## surface reaction HCOOH* → CHOH* + O* over Ru(0001) in the presence of 2.5 adsorbed acac groups per nm², 1.59 nm² cell, acac: acetylacetonate
r²SCAN+rVV10//rev-vdW-DF2 results
remark: the same calculation in rev-vdW-DF2 missed its lab check on clean surfaces' barriers; any barrier to entering the layer is left out
E_TS relative to the gas-phase reactant: 0.03 eV

## MoO2I2* dissociation to MoO2I* + I* at the (111) surface of molybdenum
rev-vdW-DF2 results
remark: this method missed its lab check; it probably has a faster way to split
E_TS relative to the gas-phase reactant: -6.79 eV

## reaction Rh(EtCp)(cod)* → Rh(cyclo[C(CHCH3)CHCHCHCH])(cod)* + H* on Rh(111) precovered with 5.7 CO per nm², 1.57 nm² cell, cod: 1,5-cyclooctadiene
optB88-vdW//rev-vdW-DF2 results
remark: the same calculation in rev-vdW-DF2 missed its lab check on clean surfaces' barriers; any barrier to entering the layer is left out
E_TS relative to the gas-phase reactant: -2.28 eV

## reaction Ir(EtCp)(cod)* → Ir(cyclo[C(CHCH3)CHCHCHCH])(cod)* + H* on Ir(211) precovered with 1.1 (EtCp) per nm², 1.82 nm² cell, cod: 1,5-cyclooctadiene
r²SCAN+rVV10//rev-vdW-DF2 results
remark: the same calculation in rev-vdW-DF2 missed its lab check on clean surfaces' barriers; the layer rearranges into a higher form than its reference, and a lower one may exist; the search may have missed a lower arrangement of the layer; any barrier to entering the layer is left out
E_TS relative to the gas-phase reactant: -3.72 eV